First-principles data

We ran transition-state theory on rev-vdW-DF2//r2SCAN+rVV10 on the reaction O-H* + MoO2Cl2 → O-MoO2Cl* + HCl at a full inhibitor layer of chlorotrimethylsilane (bound by SiMe3Cl + H* → SiC3H9* + HCl; 2.7 per nm²), less one molecule per cell, on non-crystalline Al$_2$O$_3$ with 7.2 surface OH groups per square nanometer (supercell area 1.11 nm², p$_{gas}$ = 10 Pa) (remark: not checked against measurements; one patch of a glass that a learned potential made; the slab has a lower form; with estimated vibrations) and found that its activation energy for reaction out of the adsorbed state from the Arrhenius equation at 400 °C is 1.03 eV, its log10[k(400 °C)/s⁻¹] for the adsorbed precursor state reacting is 5.5, its log10 of the backward rate constant (s⁻¹) at 400 °C is 8.5 and its log10 of the reactive sticking probability at 400 °C is -5.6.